Within r²SCAN, LaTi2Ga4 (I4/mmm) is found to have a volume of 19 Å^3/atom.
Within r²SCAN, AuB (Fmmm) is found to have a volume of 14 Å^3/atom.
Mg2Au2Ag3 (C2/m) was studied in GGA-PBEsol, where its volume equals 17 Å^3/atom.
Ti4C2AsP (P-6m2) was studied in r²SCAN+SOC, where its volume equals 13 Å^3/atom.